{"formula": "gaseous c-C5F8⁺", "case": "doublet, cation of: octafluorocyclopentene", "xc": "ωB97X-D3(BJ)", "lowest Hirshfeld (stockholder) charge at any one fluorine centre [e]": -0.03, "Hirshfeld charge of the most positive fluorine atom [e]": 0.11, "lowest Hirshfeld (stockholder) charge at any one carbon centre [e]": 0.15, "Hirshfeld charge of the most positive carbon atom [e]": 0.23, "lowest integrated spin density on a single F atom (Hirshfeld partitioning)": 0.01, "maximum Hirshfeld atomic spin population for F": 0.12}
{"formula": "gaseous i-C3F7⁺", "case": "singlet, cation of: heptafluoroisopropyl radical", "xc": "ωB97X-D3(BJ)", "lowest Hirshfeld (stockholder) charge at any one fluorine centre [e]": 0.00, "Hirshfeld charge of the most positive fluorine atom [e]": 0.17, "lowest Hirshfeld (stockholder) charge at any one carbon centre [e]": 0.26, "Hirshfeld charge of the most positive carbon atom [e]": 0.30}
{"formula": "gaseous 1,3,5-C6H3F3⁻", "case": "doublet, anion of: 1,3,5-trifluorobenzene", "xc": "ωB97X-D3(BJ)", "remark": "the ion is at best metastable", "lowest Hirshfeld (stockholder) charge at any one fluorine centre [e]": -0.19, "Hirshfeld charge of the most positive fluorine atom [e]": -0.12, "lowest Hirshfeld charge on any C atom not bonded to H [e]": -0.10, "max q_Hirshfeld(C not bonded to H) [e]": 0.00, "min. signed Hirshfeld charge on one CH unit [e]": -0.18, "highest sum of Hirshfeld atomic charges within one CH group [e]": -0.15}
{"formula": "gaseous 2-C5F8⁺", "case": "doublet, cation of: octafluoro-2-pentyne", "xc": "ωB97X-D3(BJ)", "lowest Hirshfeld (stockholder) charge at any one fluorine centre [e]": -0.04, "Hirshfeld charge of the most positive fluorine atom [e]": 0.04, "lowest Hirshfeld (stockholder) charge at any one carbon centre [e]": -0.03, "Hirshfeld charge of the most positive carbon atom [e]": 0.34, "lowest integrated spin density on a single F atom (Hirshfeld partitioning)": 0.01, "maximum Hirshfeld atomic spin population for F": 0.08}
{"formula": "gaseous c-C4F7⁺", "case": "singlet, cation of: heptafluorocyclobutyl radical", "xc": "ωB97X-D3(BJ)", "lowest Hirshfeld (stockholder) charge at any one fluorine centre [e]": -0.01, "Hirshfeld charge of the most positive fluorine atom [e]": 0.18, "lowest Hirshfeld (stockholder) charge at any one carbon centre [e]": 0.14, "Hirshfeld charge of the most positive carbon atom [e]": 0.33}
{"formula": "gaseous 1,3,5-C6H3F3⁺", "case": "doublet, cation of: 1,3,5-trifluorobenzene", "xc": "ωB97X-D3(BJ)", "lowest Hirshfeld (stockholder) charge at any one fluorine centre [e]": 0.02, "Hirshfeld charge of the most positive fluorine atom [e]": 0.06, "lowest Hirshfeld charge on any C atom not bonded to H [e]": 0.14, "max q_Hirshfeld(C not bonded to H) [e]": 0.20, "min. signed Hirshfeld charge on one CH unit [e]": 0.10, "highest sum of Hirshfeld atomic charges within one CH group [e]": 0.22}
{"formula": "gaseous CF3SF5⁺", "case": "doublet, in loosely held pieces, cation of: trifluoromethylsulfur pentafluoride", "xc": "ωB97X-D3(BJ)", "lowest Hirshfeld (stockholder) charge at any one fluorine centre [e]": -0.10, "Hirshfeld charge of the most positive fluorine atom [e]": 0.06, "C Hirshfeld charge [e]": 0.31, "S Hirshfeld charge [e]": 0.74, "lowest integrated spin density on a single F atom (Hirshfeld partitioning)": 0.00, "maximum Hirshfeld atomic spin population for F": 0.23}
{"formula": "gaseous C2F5I⁺", "case": "doublet, cation of: pentafluoroiodoethane", "xc": "ωB97X-D3(BJ)", "lowest Hirshfeld (stockholder) charge at any one fluorine centre [e]": -0.04, "Hirshfeld charge of the most positive fluorine atom [e]": 0.01, "lowest Hirshfeld (stockholder) charge at any one carbon centre [e]": 0.17, "Hirshfeld charge of the most positive carbon atom [e]": 0.21, "I Hirshfeld charge [e]": 0.67, "lowest integrated spin density on a single F atom (Hirshfeld partitioning)": 0.00}
{"formula": "gaseous C2F5CH2OH⁻", "case": "doublet, in loosely held pieces, anion of: 2,2,3,3,3-pentafluoro-1-propanol", "xc": "ωB97X-D3(BJ)", "lowest Hirshfeld (stockholder) charge at any one fluorine centre [e]": -0.49, "Hirshfeld charge of the most positive fluorine atom [e]": -0.07, "lowest integrated spin density on a single F atom (Hirshfeld partitioning)": 0.01, "maximum Hirshfeld atomic spin population for F": 0.11}
{"formula": "gaseous c-C4F6⁺", "case": "doublet, cation of: hexafluorocyclobutene", "xc": "ωB97X-D3(BJ)", "lowest Hirshfeld (stockholder) charge at any one fluorine centre [e]": 0.00, "Hirshfeld charge of the most positive fluorine atom [e]": 0.12, "lowest Hirshfeld (stockholder) charge at any one carbon centre [e]": 0.17, "Hirshfeld charge of the most positive carbon atom [e]": 0.22, "lowest integrated spin density on a single F atom (Hirshfeld partitioning)": 0.02, "maximum Hirshfeld atomic spin population for F": 0.12}
{"formula": "gaseous C3F3⁻", "case": "singlet, anion of: trifluoropropargyl radical", "xc": "ωB97X-D3(BJ)", "lowest Hirshfeld (stockholder) charge at any one fluorine centre [e]": -0.19, "Hirshfeld charge of the most positive fluorine atom [e]": -0.14, "lowest Hirshfeld (stockholder) charge at any one carbon centre [e]": -0.29, "Hirshfeld charge of the most positive carbon atom [e]": 0.03}
{"formula": "gaseous 2-C5F8⁻", "case": "doublet, anion of: octafluoro-2-pentyne", "xc": "ωB97X-D3(BJ)", "lowest Hirshfeld (stockholder) charge at any one fluorine centre [e]": -0.12, "Hirshfeld charge of the most positive fluorine atom [e]": -0.08, "lowest Hirshfeld (stockholder) charge at any one carbon centre [e]": -0.28, "Hirshfeld charge of the most positive carbon atom [e]": 0.18, "lowest integrated spin density on a single F atom (Hirshfeld partitioning)": 0.00, "maximum Hirshfeld atomic spin population for F": 0.01}